Computed values

amorphous B0.64Si0.19Al0.17OxNy (N/(N+O) = 0.05) by r2SCAN+rVV10 (remark: a learned potential made the glass) → site-averaged Al Born charge 2.74 e, site-averaged B Born charge 2.19 e, site-averaged N Born charge -1.84 e, site-averaged O Born charge -1.58 e, site-averaged Si Born charge 3.21 e
amorphous Hf0.35Ti0.35Zr0.3O2 by r2SCAN+rVV10 (remark: a learned potential made the glass) → site-averaged Hf Born charge 5.17 e, site-averaged O Born charge -2.54 e, site-averaged Ti Born charge 4.83 e, site-averaged Zr Born charge 5.26 e
amorphous PbO/WO3-doped TiO2 (8 mol% PbO and 8 mol% WO3) by r2SCAN+rVV10 (remark: a learned potential made the glass) → site-averaged O Born charge -2.62 e, site-averaged Pb Born charge 3.50 e, site-averaged Ti Born charge 5.28 e, site-averaged W Born charge 6.44 e
amorphous Ta57Hf29Al14 oxide by r2SCAN+rVV10 (remark: a learned potential made the glass) → site-averaged Al Born charge 3.25 e, site-averaged Hf Born charge 5.20 e, site-averaged O Born charge -2.37 e, site-averaged Ta Born charge 5.77 e
amorphous Nb2O5-La2O3 (42 mol% La2O3, balance Nb2O5) by r2SCAN+rVV10 (remark: a learned potential made the glass) → site-averaged La Born charge 4.41 e, site-averaged Nb Born charge 5.44 e, site-averaged O Born charge -2.42 e
amorphous Al80Si20 oxynitride with 50% N by r2SCAN+rVV10 (remark: a learned potential made the glass) → site-averaged Al Born charge 2.69 e, site-averaged N Born charge -2.32 e, site-averaged O Born charge -2.01 e, site-averaged Si Born charge 3.06 e
amorphous Si5Te49Se46 by r2SCAN+rVV10 (remark: a learned potential made the glass) → site-averaged Se Born charge -1.06 e, site-averaged Si Born charge 2.50 e, site-averaged Te Born charge 0.75 e
amorphous As31Ge28Se25Te16 by r2SCAN+rVV10 (remark: a learned potential made the glass) → site-averaged As Born charge 0.14 e, site-averaged Ge Born charge 1.95 e, site-averaged Se Born charge -1.64 e, site-averaged Te Born charge -1.11 e
amorphous Se48Ge46In6 by r2SCAN+rVV10 (remark: a learned potential made the glass) → site-averaged Ge Born charge 1.78 e, site-averaged In Born charge 3.08 e, site-averaged Se Born charge -2.09 e
amorphous Hf46Zr36Al18 oxynitride with 13% N by r2SCAN+rVV10 (remark: a learned potential made the glass) → site-averaged Al Born charge 3.07 e, site-averaged Hf Born charge 4.86 e, site-averaged N Born charge -3.06 e, site-averaged O Born charge -2.50 e, site-averaged Zr Born charge 5.02 e
amorphous Ge18Te72Se10 by r2SCAN+rVV10 (remark: a learned potential made the glass) → site-averaged Ge Born charge 2.32 e, site-averaged Se Born charge -1.73 e, site-averaged Te Born charge -0.32 e
amorphous Al2O3-SiO2 (39.9 mol% Al2O3, balance SiO2) by r2SCAN+rVV10 (remark: a learned potential made the glass) → site-averaged Al Born charge 2.74 e, site-averaged O Born charge -1.70 e, site-averaged Si Born charge 3.18 e
amorphous Al2O3-HfO2-La2O3 (40 mol% HfO2 and 16.8 mol% La2O3, balance Al2O3) by r2SCAN+rVV10 (remark: a learned potential made the glass) → site-averaged Al Born charge 2.81 e, site-averaged Hf Born charge 4.63 e, site-averaged La Born charge 4.07 e, site-averaged O Born charge -2.17 e
amorphous Al2O3-SiO2-HfO2 (29.9 mol% Al2O3 and 20.8 mol% HfO2, balance SiO2) by r2SCAN+rVV10 (remark: a learned potential made the glass) → site-averaged Al Born charge 2.80 e, site-averaged Hf Born charge 4.43 e, site-averaged O Born charge -1.83 e, site-averaged Si Born charge 3.29 e
amorphous Si70Sr30 oxynitride with 18% N by r2SCAN+rVV10 (remark: a learned potential made the glass) → site-averaged N Born charge -2.09 e, site-averaged O Born charge -1.81 e, site-averaged Si Born charge 3.08 e, site-averaged Sr Born charge 2.44 e
amorphous Al2O3-B2O3-SiO2 (33.3 mol% SiO2 and 21.7 mol% B2O3, balance Al2O3) by r2SCAN+rVV10 (remark: a learned potential made the glass) → site-averaged Al Born charge 2.76 e, site-averaged B Born charge 2.17 e, site-averaged O Born charge -1.68 e, site-averaged Si Born charge 3.20 e
amorphous Al0.68Mg0.23B0.09OxNy (N/(N+O) = 0.09) by r2SCAN+rVV10 (remark: a learned potential made the glass) → site-averaged Al Born charge 2.65 e, site-averaged B Born charge 2.03 e, site-averaged Mg Born charge 2.03 e, site-averaged N Born charge -2.09 e, site-averaged O Born charge -1.83 e
amorphous Hf59La22Ti19 oxide by r2SCAN+rVV10 (remark: a learned potential made the glass) → site-averaged Hf Born charge 4.99 e, site-averaged La Born charge 4.33 e, site-averaged O Born charge -2.51 e, site-averaged Ti Born charge 4.56 e
amorphous In2O3-GeO2-HfO2 (32.6 mol% GeO2 and 19.3 mol% HfO2, balance In2O3) by r2SCAN+rVV10 (remark: a learned potential made the glass) → site-averaged Ge Born charge 3.51 e, site-averaged Hf Born charge 4.82 e, site-averaged In Born charge 3.31 e, site-averaged O Born charge -2.11 e
amorphous In55Sn45 oxide by r2SCAN+rVV10 (remark: a learned potential made the glass) → site-averaged In Born charge 3.34 e, site-averaged O Born charge -2.12 e, site-averaged Sn Born charge 4.03 e
amorphous Hf92Si8 oxide by r2SCAN+rVV10 (remark: a learned potential made the glass) → site-averaged Hf Born charge 4.96 e, site-averaged O Born charge -2.42 e, site-averaged Si Born charge 3.62 e
amorphous Al2O3-La2O3-HfO2 (36.6 mol% Al2O3 and 26 mol% La2O3, balance HfO2) by r2SCAN+rVV10 (remark: a learned potential made the glass) → site-averaged Al Born charge 2.75 e, site-averaged Hf Born charge 4.58 e, site-averaged La Born charge 4.05 e, site-averaged O Born charge -2.22 e
amorphous Si0.79B0.21OxNy (N/(N+O) = 0.29) by r2SCAN+rVV10 (remark: a learned potential made the glass) → site-averaged B Born charge 2.06 e, site-averaged N Born charge -1.98 e, site-averaged O Born charge -1.72 e, site-averaged Si Born charge 3.23 e
amorphous Ta2O5-SiO2-Al2O3 (38.7 mol% SiO2 and 4 mol% Al2O3, balance Ta2O5) by r2SCAN+rVV10 (remark: a learned potential made the glass) → site-averaged Al Born charge 3.19 e, site-averaged O Born charge -2.21 e, site-averaged Si Born charge 3.82 e, site-averaged Ta Born charge 5.75 e
amorphous Zn0.57In0.43O1.215 by r2SCAN+rVV10 (remark: a learned potential made the glass) → site-averaged In Born charge 3.18 e, site-averaged O Born charge -2.13 e, site-averaged Zn Born charge 2.13 e
amorphous Si0.77Zr0.15B0.08OxNy (N/(N+O) = 0.55) by r2SCAN+rVV10 (remark: a learned potential made the glass) → site-averaged B Born charge 2.10 e, site-averaged N Born charge -2.36 e, site-averaged O Born charge -2.00 e, site-averaged Si Born charge 3.29 e, site-averaged Zr Born charge 4.45 e
amorphous SiO2-BaO-Al2O3 (25.8 mol% BaO and 3.1 mol% Al2O3, balance SiO2) by r2SCAN+rVV10 (remark: a learned potential made the glass) → site-averaged Al Born charge 2.61 e, site-averaged Ba Born charge 2.57 e, site-averaged O Born charge -1.71 e, site-averaged Si Born charge 3.11 e
amorphous Nb2O5/ZrO2/Ga2O3-doped TiO2 (9.8 mol% Nb2O5, 8 mol% ZrO2 and 5.2 mol% Ga2O3) by r2SCAN+rVV10 (remark: a learned potential made the glass) → site-averaged Ga Born charge 3.53 e, site-averaged Nb Born charge 6.25 e, site-averaged O Born charge -2.59 e, site-averaged Ti Born charge 5.23 e, site-averaged Zr Born charge 5.54 e
amorphous TiO2-Nb2O5-Ta2O5 (25.2 mol% Nb2O5 and 14.7 mol% Ta2O5, balance TiO2) by r2SCAN+rVV10 (remark: a learned potential made the glass) → site-averaged Nb Born charge 6.54 e, site-averaged O Born charge -2.60 e, site-averaged Ta Born charge 6.60 e, site-averaged Ti Born charge 5.31 e
amorphous As47Ge9Te44 by r2SCAN+rVV10 (remark: a learned potential made the glass) → site-averaged As Born charge 0.43 e, site-averaged Ge Born charge 1.98 e, site-averaged Te Born charge -0.87 e
amorphous Al2O3-BaO (34.7 mol% BaO, balance Al2O3) by r2SCAN+rVV10 (remark: a learned potential made the glass) → site-averaged Al Born charge 2.59 e, site-averaged Ba Born charge 2.61 e, site-averaged O Born charge -1.86 e
amorphous (TeO2)0.8(Li2O)0.2 by r2SCAN+rVV10 (remark: a learned potential made the glass) → site-averaged Li Born charge 1.15 e, site-averaged O Born charge -2.01 e, site-averaged Te Born charge 3.96 e